Simulation summary

Hf₂CN (P-3m1, #164) by DFT (PBE) -> atomic volume 12.2 Å3/atom